Relaxed structures from a DFT study of GaMe3 adsorbed on AlN(10-10), with one NH2 on each top Al and one H on each top N

They can include metastable forms and reference structures, such as a clean host or a free molecule. Learned potentials proposed many of the starting structures, and made any amorphous part.

A slab (Al48C3GaH45N60), relaxed in r2SCAN+rVV10 with the first 72 atoms held:
157
Lattice="10.556 0 0 -4.6852 8.7729 0 0 0 35" pbc="T T F"
H 1.182 0.505 5
H 3.92 1.971 5
H 6.657 3.428 5
H -1.161 4.895 5
H 1.577 6.352 5
H 4.315 7.818 5
H 2.739 0.37 5.476
H 5.476 1.83 5.475
H 8.215 3.294 5.476
H 0.396 4.754 5.475
H 3.135 6.218 5.476
H 5.872 7.679 5.476
N 1.778 0.233 5.77
N 4.515 1.695 5.77
N 7.253 3.156 5.771
N -0.566 4.62 5.77
N 2.173 6.081 5.771
N 4.91 7.544 5.77
H 8.093 1.277 6.665
H 0.274 2.738 6.665
H 3.012 4.201 6.665
H 5.75 5.662 6.665
H -2.068 7.125 6.665
H 0.67 8.586 6.665
Al 1.391 0.721 7.49
Al 4.128 2.183 7.49
Al 6.866 3.645 7.49
Al -0.952 5.107 7.49
Al 1.786 6.569 7.49
Al 4.524 8.031 7.49
N 8.298 0.921 7.607
N 0.48 2.384 7.607
N 3.218 3.846 7.607
N 5.955 5.308 7.607
N -1.863 6.77 7.607
N 0.875 8.232 7.607
N 3.023 0.95 8.423
N 5.761 2.412 8.423
N -2.057 3.875 8.423
N 0.681 5.337 8.423
N 3.418 6.799 8.423
N -4.4 8.261 8.423
Al 6.633 0.752 8.457
Al 9.371 2.214 8.457
Al 1.553 3.676 8.457
Al 4.29 5.138 8.457
Al 7.028 6.6 8.457
Al -0.79 8.062 8.457
Al 0.003 0.001 10.213
N 6.924 0.212 10.232
Al 2.741 1.463 10.213
N -0.894 1.674 10.232
Al 5.479 2.925 10.213
N 1.843 3.136 10.232
Al -2.339 4.387 10.213
N 4.581 4.598 10.232
Al 0.398 5.849 10.213
N -3.237 6.06 10.232
Al 3.136 7.311 10.213
N -0.499 7.522 10.232
Al 5.278 0.001 11.131
N 1.648 0.213 11.116
Al 8.016 1.463 11.131
N 4.386 1.676 11.116
Al 0.198 2.925 11.131
N 7.124 3.138 11.116
Al 2.936 4.387 11.131
N -0.695 4.6 11.116
Al 5.673 5.849 11.131
N 2.043 6.062 11.116
Al -2.145 7.311 11.131
N 4.781 7.524 11.116
Al 1.371 0.731 12.906
N 8.294 0.944 12.918
Al 4.109 2.195 12.907
N 0.475 2.404 12.919
Al 6.845 3.658 12.908
N 3.214 3.869 12.92
Al -0.974 5.119 12.907
N 5.952 5.33 12.921
Al 1.765 6.579 12.906
N -1.868 6.792 12.921
Al 4.503 8.043 12.903
N 0.872 8.254 12.919
Al 6.647 0.734 13.816
N 3.019 0.943 13.802
Al -1.171 2.195 13.817
N 5.755 2.408 13.811
Al 1.568 3.654 13.821
N -2.067 3.868 13.812
Al 4.307 5.116 13.825
N 0.673 5.328 13.802
Al -3.511 6.576 13.827
N 3.413 6.793 13.803
Al -0.773 8.042 13.822
N 6.147 8.252 13.804
Al -0.01 0.026 15.574
N 6.926 0.223 15.605
Al 2.735 1.485 15.58
N 9.655 1.68 15.608
Al 5.457 2.943 15.59
N 1.846 3.136 15.606
Al -2.343 4.41 15.591
N 4.587 4.598 15.613
Al 0.379 5.864 15.579
N -3.231 6.056 15.619
Al 3.116 7.334 15.574
N -0.495 7.522 15.607
N 1.655 0.197 16.406
N 4.403 1.643 16.44
N 7.13 3.122 16.447
N -0.679 4.568 16.439
N 2.05 6.042 16.408
N 4.789 7.498 16.423
Al 8.024 1.451 16.517
Al 0.221 2.9 16.55
Al 2.943 4.371 16.541
Al -2.131 7.303 16.545
Al 0.606 8.741 16.549
Al 5.694 5.825 16.553
H 1.438 0.508 17.36
H 4.165 2.018 17.371
H 6.966 3.385 17.422
H -0.86 4.973 17.371
H 1.916 6.397 17.361
H 4.641 7.806 17.385
N 8.268 1.001 18.324
N 0.49 2.298 18.253
N 3.229 3.848 18.253
N 5.895 5.51 18.327
N -1.829 6.802 18.264
N 0.985 8.188 18.251
H 7.796 0.118 18.528
H 9.263 0.893 18.53
H 1.439 2.299 18.607
H 0.491 7.382 18.614
H 4.092 4.177 18.672
H -2.651 6.432 18.73
H 6.479 4.849 18.819
H -1.392 7.451 18.904
H 5.699 0.096 19.001
H -0.102 2.627 19.006
H 2.504 3.907 18.955
H 5.347 5.998 19.022
H -1.816 4.247 19.126
H 5.31 2.351 19.151
Ga 7.739 1.997 20.148
C 5.755 2.186 20.135
C -1.918 3.776 20.108
H 5.235 1.339 20.591
H -0.919 3.761 20.554
H 5.494 3.065 20.734
H 8.048 4.469 20.717
H 9.576 0.498 21.196
H 3.33 8.442 21.25
C 8.505 0.64 21.369
H 8.385 0.934 22.415

A slab (Al48C3GaH45N60), relaxed in r2SCAN+rVV10 with the first 72 atoms held:
157
Lattice="10.556 0 0 -4.6852 8.7729 0 0 0 35" pbc="T T F"
H 1.182 0.505 5
H 3.92 1.971 5
H 6.657 3.428 5
H -1.161 4.895 5
H 1.577 6.352 5
H 4.315 7.818 5
H 2.739 0.37 5.476
H 5.476 1.83 5.475
H 8.215 3.294 5.476
H 0.396 4.754 5.475
H 3.135 6.218 5.476
H 5.872 7.679 5.476
N 1.778 0.233 5.77
N 4.515 1.695 5.77
N 7.253 3.156 5.771
N -0.566 4.62 5.77
N 2.173 6.081 5.771
N 4.91 7.544 5.77
H 8.093 1.277 6.665
H 0.274 2.738 6.665
H 3.012 4.201 6.665
H 5.75 5.662 6.665
H -2.068 7.125 6.665
H 0.67 8.586 6.665
Al 1.391 0.721 7.49
Al 4.128 2.183 7.49
Al 6.866 3.645 7.49
Al -0.952 5.107 7.49
Al 1.786 6.569 7.49
Al 4.524 8.031 7.49
N 8.298 0.921 7.607
N 0.48 2.384 7.607
N 3.218 3.846 7.607
N 5.955 5.308 7.607
N -1.863 6.77 7.607
N 0.875 8.232 7.607
N 3.023 0.95 8.423
N 5.761 2.412 8.423
N -2.057 3.875 8.423
N 0.681 5.337 8.423
N 3.418 6.799 8.423
N -4.4 8.261 8.423
Al 6.633 0.752 8.457
Al 9.371 2.214 8.457
Al 1.553 3.676 8.457
Al 4.29 5.138 8.457
Al 7.028 6.6 8.457
Al -0.79 8.062 8.457
Al 0.003 0.001 10.213
N 6.924 0.212 10.232
Al 2.741 1.463 10.213
N -0.894 1.674 10.232
Al 5.479 2.925 10.213
N 1.843 3.136 10.232
Al -2.339 4.387 10.213
N 4.581 4.598 10.232
Al 0.398 5.849 10.213
N -3.237 6.06 10.232
Al 3.136 7.311 10.213
N -0.499 7.522 10.232
Al 5.278 0.001 11.131
N 1.648 0.213 11.116
Al 8.016 1.463 11.131
N 4.386 1.676 11.116
Al 0.198 2.925 11.131
N 7.124 3.138 11.116
Al 2.936 4.387 11.131
N -0.695 4.6 11.116
Al 5.673 5.849 11.131
N 2.043 6.062 11.116
Al -2.145 7.311 11.131
N 4.781 7.524 11.116
Al 1.369 0.732 12.907
N 8.294 0.944 12.92
Al 4.108 2.193 12.906
N 0.475 2.405 12.92
Al 6.846 3.656 12.903
N 3.215 3.868 12.919
Al -0.971 5.117 12.906
N 5.951 5.331 12.918
Al 1.766 6.582 12.906
N -1.868 6.791 12.919
Al 4.502 8.044 12.908
N 0.871 8.255 12.92
Al 6.65 0.729 13.825
N 3.015 0.942 13.802
Al -1.169 2.19 13.826
N 5.756 2.406 13.803
Al 1.569 3.655 13.822
N 8.49 3.866 13.804
Al 4.304 5.12 13.817
N 0.676 5.33 13.802
Al -3.514 6.582 13.817
N 3.413 6.795 13.811
Al -0.775 8.04 13.821
N 6.146 8.254 13.812
Al -0.001 0.026 15.591
N 6.928 0.211 15.615
Al 2.722 1.478 15.58
N -0.891 1.67 15.617
Al 5.459 2.948 15.574
N 1.846 3.135 15.606
Al -2.352 4.413 15.574
N 4.583 4.609 15.606
Al 0.392 5.871 15.58
N 7.312 6.066 15.607
Al 3.114 7.329 15.59
N -0.497 7.522 15.606
N 1.663 0.182 16.44
N 4.393 1.657 16.408
N 7.133 3.114 16.425
N -0.687 4.583 16.407
N 2.06 6.03 16.439
N 4.786 7.51 16.448
Al 0.211 2.914 16.545
Al 2.948 4.354 16.549
Al 5.68 5.838 16.515
Al -2.122 7.285 16.55
Al 0.598 8.757 16.543
Al 8.033 1.437 16.553
H 1.482 0.587 17.371
H 4.258 2.011 17.361
H 6.976 3.423 17.385
H -0.903 4.894 17.361
H 1.821 6.405 17.37
H 4.635 7.77 17.424
N 8.217 1.122 18.331
N 0.507 2.401 18.26
N 3.319 3.799 18.251
N 5.922 5.389 18.323
N -1.861 6.678 18.253
N 0.877 8.227 18.255
H 5.453 4.504 18.529
H 6.918 5.285 18.53
H 2.814 2.997 18.61
H -0.913 6.67 18.61
H -0.305 1.989 18.708
H 1.718 8.603 18.681
H 8.714 0.399 18.831
H 0.917 3.047 18.92
H 0.14 8.274 18.945
H 7.759 1.7 19.022
H 3.353 4.478 19.002
H -2.45 7.018 19.003
H 2.958 6.755 19.147
H -4.15 8.63 19.149
Ga 5.389 6.38 20.15
C 3.406 6.583 20.128
C -4.249 8.15 20.126
H 2.882 5.735 20.579
H -3.249 8.117 20.568
H 10.411 0.069 20.745
H 3.148 7.457 20.735
H 5.654 4.033 21.214
H 7.211 4.873 21.21
C 6.135 5.005 21.363
H 5.991 5.275 22.412

A slab (Al48C3GaH45N60), relaxed in r2SCAN+rVV10 with the first 72 atoms held:
157
Lattice="10.556 0 0 -4.6852 8.7729 0 0 0 35" pbc="T T F"
H 1.182 0.505 5
H 3.92 1.971 5
H 6.657 3.428 5
H -1.161 4.895 5
H 1.577 6.352 5
H 4.315 7.818 5
H 2.739 0.37 5.476
H 5.476 1.83 5.475
H 8.215 3.294 5.476
H 0.396 4.754 5.475
H 3.135 6.218 5.476
H 5.872 7.679 5.476
N 1.778 0.233 5.77
N 4.515 1.695 5.77
N 7.253 3.156 5.771
N -0.566 4.62 5.77
N 2.173 6.081 5.771
N 4.91 7.544 5.77
H 8.093 1.277 6.665
H 0.274 2.738 6.665
H 3.012 4.201 6.665
H 5.75 5.662 6.665
H -2.068 7.125 6.665
H 0.67 8.586 6.665
Al 1.391 0.721 7.49
Al 4.128 2.183 7.49
Al 6.866 3.645 7.49
Al -0.952 5.107 7.49
Al 1.786 6.569 7.49
Al 4.524 8.031 7.49
N 8.298 0.921 7.607
N 0.48 2.384 7.607
N 3.218 3.846 7.607
N 5.955 5.308 7.607
N -1.863 6.77 7.607
N 0.875 8.232 7.607
N 3.023 0.95 8.423
N 5.761 2.412 8.423
N -2.057 3.875 8.423
N 0.681 5.337 8.423
N 3.418 6.799 8.423
N -4.4 8.261 8.423
Al 6.633 0.752 8.457
Al 9.371 2.214 8.457
Al 1.553 3.676 8.457
Al 4.29 5.138 8.457
Al 7.028 6.6 8.457
Al -0.79 8.062 8.457
Al 0.003 0.001 10.213
N 6.924 0.212 10.232
Al 2.741 1.463 10.213
N -0.894 1.674 10.232
Al 5.479 2.925 10.213
N 1.843 3.136 10.232
Al -2.339 4.387 10.213
N 4.581 4.598 10.232
Al 0.398 5.849 10.213
N -3.237 6.06 10.232
Al 3.136 7.311 10.213
N -0.499 7.522 10.232
Al 5.278 0.001 11.131
N 1.648 0.213 11.116
Al 8.016 1.463 11.131
N 4.386 1.676 11.116
Al 0.198 2.925 11.131
N 7.124 3.138 11.116
Al 2.936 4.387 11.131
N -0.695 4.6 11.116
Al 5.673 5.849 11.131
N 2.043 6.062 11.116
Al -2.145 7.311 11.131
N 4.781 7.524 11.116
Al 1.371 0.733 12.906
N 8.293 0.942 12.919
Al 4.107 2.196 12.908
N 0.476 2.406 12.92
Al 6.844 3.656 12.907
N 3.214 3.868 12.921
Al -0.973 5.117 12.906
N 5.95 5.33 12.921
Al 1.765 6.581 12.903
N -1.866 6.792 12.919
Al 4.504 8.041 12.906
N 0.871 8.255 12.918
Al 6.647 0.733 13.817
N 3.017 0.946 13.811
Al -1.17 2.192 13.821
N 5.752 2.406 13.812
Al 1.569 3.654 13.825
N -2.065 3.866 13.803
Al 4.306 5.114 13.827
N 0.676 5.331 13.803
Al -3.511 6.579 13.822
N 3.41 6.79 13.804
Al -0.776 8.044 13.817
N -4.404 8.254 13.802
Al -0.003 0.022 15.58
N 6.917 0.218 15.607
Al 2.719 1.48 15.589
N -0.892 1.673 15.606
Al 5.475 2.949 15.591
N 1.848 3.136 15.614
Al 8.197 4.402 15.58
N 4.586 4.594 15.618
Al 0.379 5.872 15.574
N -3.233 6.06 15.607
Al 3.123 7.337 15.574
N -0.497 7.534 15.606
N 1.664 0.182 16.439
N 4.391 1.661 16.447
N 7.139 3.106 16.44
N -0.688 4.581 16.408
N 2.052 6.037 16.424
N 4.788 7.507 16.407
Al 8.039 1.437 16.55
Al 0.204 2.908 16.542
Al 5.687 5.839 16.545
Al -2.132 7.279 16.549
Al 0.601 8.762 16.516
Al 2.954 4.362 16.553
H 1.426 0.556 17.37
H 4.233 1.921 17.423
H 6.958 3.511 17.371
H -0.822 4.935 17.361
H 1.898 6.346 17.384
H 4.572 7.819 17.361
N 8.305 0.829 18.252
N 0.486 2.382 18.255
N 3.144 4.044 18.329
N 5.985 5.33 18.262
N -1.758 6.728 18.252
N 0.847 8.315 18.324
H 0.375 7.432 18.531
H 1.842 8.207 18.529
H 9.255 0.825 18.606
H -2.259 5.925 18.615
H 1.335 2.743 18.677
H 5.17 4.935 18.718
H 3.691 3.357 18.828
H -0.247 2.434 18.949
H 6.406 5.979 18.913
H 7.717 1.165 19.005
H 2.656 4.595 19.022
H -1.725 7.409 19.001
H 2.578 0.909 19.148
H 6.015 2.786 19.144
C 3.022 0.735 20.131
C 5.916 2.309 20.123
Ga 5.005 0.535 20.151
H 6.916 2.281 20.565
H -2.188 8.66 20.581
H 2.764 1.61 20.736
H 5.332 3.001 20.74
H 0.594 6.964 21.218
H 2.149 7.807 21.207
C 1.074 7.937 21.364
H 0.933 8.209 22.413

A slab (Al48H36N60), relaxed in r2SCAN+rVV10 with the first 72 atoms held:
144
Lattice="10.556 0 0 -4.6852 8.7729 0 0 0 31" pbc="T T F"
H 1.182 0.505 5
H 3.92 1.971 5
H 6.657 3.428 5
H -1.161 4.895 5
H 1.577 6.352 5
H 4.315 7.818 5
H 2.739 0.37 5.476
H 5.476 1.83 5.475
H 8.215 3.294 5.476
H 0.396 4.754 5.475
H 3.135 6.218 5.476
H 5.872 7.679 5.476
N 1.778 0.233 5.77
N 4.515 1.695 5.77
N 7.253 3.156 5.771
N -0.566 4.62 5.77
N 2.173 6.081 5.771
N 4.91 7.544 5.77
H 8.093 1.277 6.665
H 0.274 2.738 6.665
H 3.012 4.201 6.665
H 5.75 5.662 6.665
H -2.068 7.125 6.665
H 0.67 8.586 6.665
Al 1.391 0.721 7.49
Al 4.128 2.183 7.49
Al 6.866 3.645 7.49
Al -0.952 5.107 7.49
Al 1.786 6.569 7.49
Al 4.524 8.031 7.49
N 8.298 0.921 7.607
N 0.48 2.384 7.607
N 3.218 3.846 7.607
N 5.955 5.308 7.607
N -1.863 6.77 7.607
N 0.875 8.232 7.607
N 3.023 0.95 8.423
N 5.761 2.412 8.423
N -2.057 3.875 8.423
N 0.681 5.337 8.423
N 3.418 6.799 8.423
N -4.4 8.261 8.423
Al 6.633 0.752 8.457
Al 9.371 2.214 8.457
Al 1.553 3.676 8.457
Al 4.29 5.138 8.457
Al 7.028 6.6 8.457
Al -0.79 8.062 8.457
Al 0.003 0.001 10.213
N 6.924 0.212 10.232
Al 2.741 1.463 10.213
N -0.894 1.674 10.232
Al 5.479 2.925 10.213
N 1.843 3.136 10.232
Al -2.339 4.387 10.213
N 4.581 4.598 10.232
Al 0.398 5.849 10.213
N -3.237 6.06 10.232
Al 3.136 7.311 10.213
N -0.499 7.522 10.232
Al 5.278 0.001 11.131
N 1.648 0.213 11.116
Al 8.016 1.463 11.131
N 4.386 1.676 11.116
Al 0.198 2.925 11.131
N 7.124 3.138 11.116
Al 2.936 4.387 11.131
N -0.695 4.6 11.116
Al 5.673 5.849 11.131
N 2.043 6.062 11.116
Al -2.145 7.311 11.131
N 4.781 7.524 11.116
Al 1.371 0.733 12.906
N 8.292 0.943 12.92
Al 4.109 2.195 12.906
N 0.474 2.405 12.92
Al 6.847 3.657 12.906
N 3.212 3.867 12.92
Al -0.972 5.119 12.906
N 5.949 5.329 12.92
Al 1.766 6.581 12.905
N -1.869 6.791 12.92
Al 4.504 8.043 12.905
N 0.869 8.254 12.92
Al 6.646 0.73 13.822
N 3.018 0.944 13.805
Al 9.384 2.192 13.822
N 5.756 2.406 13.804
Al 1.566 3.654 13.822
N -2.063 3.869 13.805
Al 4.303 5.116 13.822
N 0.675 5.33 13.805
Al 7.041 6.578 13.822
N 3.413 6.793 13.804
Al -0.777 8.04 13.822
N -4.405 8.255 13.805
Al -0.008 0.025 15.579
N 6.916 0.21 15.612
Al 2.73 1.486 15.58
N 9.653 1.672 15.612
Al 5.468 2.949 15.579
N 1.835 3.134 15.612
Al -2.35 4.411 15.579
N 4.573 4.597 15.612
Al 0.387 5.873 15.58
N 7.31 6.059 15.612
Al 3.125 7.335 15.578
N -0.508 7.521 15.612
N 1.663 0.197 16.429
N 4.401 1.659 16.429
N 7.138 3.122 16.428
N -0.68 4.583 16.429
N 2.058 6.045 16.428
N 4.795 7.508 16.428
Al 8.014 1.441 16.544
Al 0.196 2.902 16.545
Al 2.933 4.364 16.544
Al 5.671 5.827 16.544
Al -2.147 7.289 16.544
Al 0.592 8.75 16.544
H 1.481 0.567 17.37
H 4.221 2.028 17.371
H 6.956 3.491 17.37
H -0.86 4.952 17.371
H 1.877 6.417 17.37
H 4.613 7.876 17.37
N 8.204 0.849 18.265
N 0.387 2.308 18.264
N 3.125 3.772 18.264
N 5.863 5.233 18.264
N -1.954 6.697 18.264
N 0.784 8.152 18.262
H 7.556 0.127 18.561
H -0.263 1.588 18.561
H 2.477 3.049 18.558
H 5.213 4.512 18.559
H -2.6 5.972 18.56
H 0.13 7.431 18.553
H 5.574 0.023 19.035
H 8.307 1.499 19.033
H 0.494 2.956 19.034
H 3.224 4.422 19.033
H 5.969 5.88 19.034
H -1.853 7.346 19.033

The free adsorbate (C3GaH9), relaxed in r2SCAN+rVV10:
13
C3GaH9
Ga -0.002 0.002 0.016
C -1.923 -0.004 -0.374
H -2.069 -0.203 -1.441
H -2.381 0.965 -0.168
H -2.461 -0.775 0.178
C 0.846 -1.574 0.816
H 0.751 -1.51 1.905
H 1.91 -1.636 0.587
H 0.36 -2.501 0.508
C 1.075 1.579 -0.424
H 1.936 1.685 0.237
H 1.465 1.469 -1.441
H 0.493 2.501 -0.4
